Calculated properties

DFT (r2SCAN) predicts that Zn₃SSe₂ (space group No. 156) has a formation energy of -0.9 eV per atom. AK13 predicts that Al₂Cd₂S₂Se₃ (space group No. 164) (keeping the Mg₂Al₂S₂Se₃ lattice) has a hole effective mass (harmonic mean over directions) of 0.590 mₑ. MS-B86bl predicts that FePtPdTe₆ (space group No. 149) has a calculated electronic band gap of 0.0 eV. DFT (PBEsol) predicts that Zn₄CdSSe₄ (space group No. 119) has a conduction-band effective mass of 0.09 mₑ. hybrid DFT (HSE06) gives LiLu2NbO6 (space group P21/c) (+0.8% biaxial strain in the (010) plane) a calculated Eg (direct) of 5.316 eV, a strain energy Es of 0.746 meV/atom and a direction-averaged in-plane stress σip (positive for tension) of 1.283 GPa. vdW-DF-cx predicts that Pb₂IrCa (space group No. 63) (+2% equibiaxial strain in (001)) has a density of electronic states g(E) within roughly 0.2 eV on either side of the Fermi level of 0.517 states/eV per atom. PBEsol+DMFT gives MoAgCl6 (space group R-3) a calculated electronic band gap of 0.0 eV. WC gives ordered Mg₀.₅Cd₀.₅Te (space group No. 115) a hole effective mass (harmonic mean over directions) of 0.302 mₑ, an arithmetic mean of the Voigt and Reuss shear moduli of 12.02 GPa, a VRH-averaged elastic modulus E of 32.78 GPa, a single-crystal elastic constant C11 of 59.90 GPa and a single-crystal elastic constant C12 of 25.69 GPa. r²SCAN+D4 gives AlAgSe₂ (space group No. 38) (remark: doubtful: it includes the strain energy of another functional's geometry) a formation energy of -0.6 eV per atom. DFT (PBEsol) gives CrRh4 (space group I4/m) (-3% biaxial strain in the (001) plane) an average volume per atom of 13 Å3/atom. DFT (PBEsol) gives Y₂O (space group No. 141) a formation energy of -2.0 eV per atom. DFT (r2SCAN) predicts that Mg4LaIn3 (space group P4/mmm) has a K0 of 47 GPa. MACE-MPA-0 (machine-learned potential) predicts that Al₄GaPAs₄ (space group No. 44) has a K0 of 82 GPa. DFT (r2SCAN) predicts that Ag3Mg2F7 (space group I4/mmm) (at 16 GPa) has an average volume per atom of 11 Å3/atom. SCAN gives ordered In₀.₅Al₀.₅N (space group No. 156) a conduction-band effective mass of 0.17 mₑ. DFT (PBEsol) gives AlLa₂Si₂ (space group No. 71) (remark: without LO-TO splitting) a highest phonon wavenumber at q = 0 (without LO–TO splitting) of 316 cm⁻¹. DFT (r2SCAN) predicts that Fe₂Ta₂LaSr₃O₁₂ (space group No. 1) (AFM stacking of FM (001) layers) has a density of electronic states g(E) within roughly 0.4 eV on either side of the Fermi level of 0.142 states/eV per atom, a highest spin magnetic moment among all atomic sites of 3.833 Bohr magnetons and an energy difference E − E(FM start) of -1.57 meV per Fe atom. DFT (r2SCAN) gives SnAg₃NaTe₄ (space group No. 215) a formation energy of -0.2 eV per atom. DFT (r2SCAN) predicts that YSiGe (space group No. 194) has a ρ of 5.148 g/cm³ and a mean nearest-neighbour distance of 2.676 angstrom. r²SCAN+rVV10 predicts that alpha-tetrathiafulvalene (C6H4S4) (space group P21/c) has a calculated electronic band gap of 1.4 eV. DFT (LDA) predicts that Co₄IrZr (space group No. 216) has a density of electronic states g(E) within roughly 0.2 eV on either side of the Fermi level of 1.429 states/eV per atom, a spin polarization ratio near the Fermi energy of -53.04 %, a highest spin magnetic moment among all atomic sites of 1.326 Bohr magnetons, a magnetocrystalline anisotropy energy E_MCA (positive favors an easy axis) of 0.000 meV/atom, a Ku of 0.000 MJ/m³ and an orbital contribution to the magnetic moment of the most magnetic element of 0.061 Bohr magnetons. hybrid DFT (HSE06) gives BaC2 (space group C2/m) a conduction-band effective mass of 0.55 mₑ. MACE-MPA-0 (machine-learned potential) predicts that Y₃Mg₅ (space group No. 139) (remark: without LO-TO splitting) has a highest phonon wavenumber at q = 0 (without LO–TO splitting) of 221 cm⁻¹. AM05 gives Pb4Ge3Sn (space group Cmm2) (+1% biaxial strain in the (100) plane) a density of electronic states g(E) within roughly 0.2 eV on either side of the Fermi level of 0.278 states/eV per atom. PET-OMAD-S (machine-learned potential) predicts that Ca₄PBiS (space group No. 107) (pressure: 1 GPa) has an average volume per atom of 28 Å3/atom. vdW-DF-C09 gives CrRuP₂ (space group No. 26) (remark: doubtful: it includes the strain energy of another functional's geometry) a formation energy of -0.5 eV per atom. DFT (PBEsol) predicts that CoGdGe₃ (space group No. 31) has a Poisson's ratio (Voigt–Reuss–Hill average) of 0.253, a longitudinal sound velocity vl (polycrystalline) of 4.762 km/s, a vt (polycrystal) of 2.739 km/s and a θD from elastic constants of 347.8 K. DFT (r2SCAN) gives Pt₂MoCrTi₄ (space group No. 123) (keeping the Ti₄CrMoCo₂ lattice) a Poisson's ratio (Voigt–Reuss–Hill average) of 0.367, a longitudinal sound velocity vl (polycrystalline) of 5.613 km/s, a vt (polycrystal) of 2.571 km/s and a θD from elastic constants of 355.1 K. PET-OMat-S (machine-learned potential) gives ZnCaGe (space group No. 194) a formation energy of -0.5 eV per atom. MACE-MPA-0 (machine-learned potential) predicts that Ir₃Mn₂Cr (space group No. 38) has an average volume per atom of 13 Å3/atom. DFT (PBEsol) predicts that AlB₄N₅ (space group No. 44) (remark: doubtful) has a conduction-band effective mass of 0.40 mₑ. r²SCAN+rVV10 predicts that CrCa₂O₃I (space group No. 129) has a single-crystal elastic constant C33 of 51.52 GPa, a single-crystal elastic constant C44 of 19.58 GPa, a highest spin magnetic moment among all atomic sites of 2.414 Bohr magnetons, an orbital contribution to the magnetic moment of the most magnetic element of -0.021 Bohr magnetons and a Poisson's ratio (Voigt–Reuss–Hill average) of 0.233.